Calculated properties

PBE gives Al2Li2SeS3 in No. 6 a mean electron mass of 0.26 electron masses.
PBE predicts that the scandium aluminum indium nitride Sc6AlIn3N10 in No. 6 (remark: doubtful) has a mean electron mass of 0.59 electron masses.
PBE predicts that K2FCl in No. 28 has a mean electron mass of 0.53 electron masses.
PBEsol+D3(BJ) gives a sheet of BiSb3Se2Te4 in Cm (1 layer) a mean electron mass of 0.09 electron masses.
PBE+D3(BJ) gives a 2D sheet of LiO4I in No. 88 (2-layer-thick film) a mean electron mass of 0.84 electron masses.
PBE+D3(BJ) predicts that a sheet of 1T-HfS2 in P-3m1 (3 layers) has a mean electron mass of 0.44 electron masses.
PBE predicts that ZnCsBAsPO8 in No. 1 has a mean electron mass of 0.65 electron masses.
PBE predicts that Sb2STe2 in No. 11 has a mean electron mass of 0.17 electron masses.
PBE+D3(BJ) gives the beryllium zinc fluoride Be2ZnF6 in No. 21 a mean electron mass of 0.75 electron masses.
PBEsol predicts that Nb4K2RbCsO12 in No. 139 has a mean electron mass of 0.38 electron masses.
PBE predicts that ordered Al1.25In0.75O3 in No. 1 has a mean electron mass of 0.29 electron masses.
r²SCAN gives PbGeTi2O6 in I4mm (remark: doubtful) a mean electron mass of 1.21 electron masses.